Computed values

According to PET-OMat-S (machine-learned potential), ZnAl4Sb4S (space group R3m, no. 160) has a mean atomic volume of 28.4 Å^3/atom.

According to rVV10, N (space group P42/mnm) (at 3 GPa) (remark: doubtful: two programs disagree under rVV10) has a mean atomic volume of 14.9 Å^3/atom.

According to OFR2, MgYZn2Al (space group I-4m2) has a mean atomic volume of 19.1 Å^3/atom.

At the PET-MAD-S 1.6 (machine-learned potential) level, Ta4AuSiC2 (space group P-6m2, no. 187) shows a mean atomic volume of 14.1 Å^3/atom.

At the PBEsol level, Ca2V2O7 (calcium pyrovanadate) (space group P-1, no. 2) shows a mean atomic volume of 13.0 Å^3/atom.

According to MACE-MPA-0 (machine-learned potential), RbCdYBr5Cl (space group P1) has a mean atomic volume of 39.9 Å^3/atom.

At the SG4 level, ordered LaTa0.5Nb1.5Rh2 (space group C222, no. 21) shows a mean atomic volume of 20.5 Å^3/atom.

According to PET-OMAD-S (machine-learned potential), Zr4CN (space group Cmmm, no. 65) (biaxial ε∥ = +1%, (010) plane) has a mean atomic volume of 16.3 Å^3/atom.

At the PET-MAD-S 1.6 (machine-learned potential) level, ordered Ba0.5Ca0.5FBr (space group P4mm, no. 99) shows a mean atomic volume of 22.5 Å^3/atom.

At the PBEsol level, InGaAl2N4 (space group I-4) (-1.5% biaxial strain in the (001) plane) shows a mean atomic volume of 11.6 Å^3/atom.

According to r²SCAN, ordered YP0.75Sb0.25 (space group Cmmm, no. 65) has a mean atomic volume of 24.6 Å^3/atom.

According to rVV10, SnPbS2 (space group Pm) has a mean atomic volume of 26.4 Å^3/atom.